Calculated properties

We ran HSE06 (partly with r2SCAN force constants) + T-matrix and Boltzmann transport on Mn on Si's site in 3C-SiC (space group F-43m) (neutral, 3 unpaired electrons, 1e20 defects/cm³) (remark: the same calculation in r2SCAN missed its lab check; leaves out scattering by the defect's spin or reorientation; rough, as its electronic state depends on the k-points; rough, as a distortion around the defect is nearly unstable) and found that its k_L (T = 300 K, boundary scattering length 20 nm) is 28.0 W/mK, its k_L (T = 300 K, boundary scattering length 100 nm) is 54.5 W/mK and its k_L (T = 300 K, boundary scattering length 1000 nm) is 72.8 W/mK.